compound & system & method & remark & energy change on dissociation at 0 K [eV] \\
\hline
gas-phase dissociation LaCl3(thf)⁺ → LaCl2(thf) + Cl⁺ & thf: tetrahydrofuran & ωB97M-V//ωB97X-D3(BJ) & not checked against measurements & 9.21 \\
the gas-phase dissociation PdF(hfac)⁺ → Pd(hfac) + F⁺ & hfac: hexafluoroacetylacetonato & ωB97M-V//ωB97X-D3(BJ) & not checked against measurements & 10.65 \\
gas-phase cleavage of LaCl3(CO)⁺ into LaCl3 and CO with charge retention on CO & - & ωB97M-V//ωB97X-D3(BJ) & not checked against measurements & 4.67 \\
the gas-phase dissociation LaCl3(CO)⁺ → LaCl2(CO)⁺ + Cl & - & ωB97M-V//ωB97X-D3(BJ) & not checked against measurements & 1.18 \\
gas-phase dissociation WCl5(OtBu)⁺ → WCl5⁺ + OtBu & - & ωB97M-V//ωB97X-D3(BJ) & not checked against measurements; the ion is at best metastable & 2.18 \\
gas-phase dissociation HfBr(NMe2)3⁺ → HfBr(NMe2)2 + NMe2⁺ (rearranged) & - & ωB97M-V//ωB97X-D3(BJ) & not checked against measurements & 2.51 \\
the gas-phase dissociation TaCl4(Me-amd)⁻ → TaCl3(Me-amd)⁻ + Cl & Me-amd: N,N'-dimethylacetamidinato & ωB97M-V//ωB97X-D3(BJ) & not checked against measurements; a ground state's spin is unsure; spin-contaminated & 4.70 \\
gas-phase dissociation Ir(iPr-amd)(C2H4)⁻ → Ir(iPr-amd)⁻ (rearranged) + C2H4 & iPr-amd: N,N'-diisopropylacetamidinato & ωB97M-V//ωB97X-D3(BJ) & not checked against measurements; includes a large, rough spin-orbit shift; a ground state's spin is unsure & 2.88 \\
gas-phase dissociation Co(EtCp)F⁻ → CoF + EtCp⁻ & - & ωB97M-V//ωB97X-D3(BJ) & not checked against measurements; a ground state's spin is unsure; spin-contaminated & 3.00 \\
gas-phase dissociation TeCl(NEt2)⁺ → Te(NEt2)⁺ + Cl & - & ωB97M-V//ωB97X-D3(BJ) & not checked against measurements; a ground state's spin is unsure; spin-contaminated; the ion is at best metastable & 2.40 \\
gas-phase dissociation LaCl2(OSiMe3)⁻ → LaCl2 + OSiMe3⁻ & - & ωB97M-V//ωB97X-D3(BJ) & not checked against measurements & 3.98 \\
gas-phase dissociation Nb(O)H(OiPr)2⁻ → Nb(O)H(OiPr)⁻ + OiPr & - & ωB97M-V//ωB97X-D3(BJ) & not checked against measurements; a ground state's spin is unsure & 4.33 \\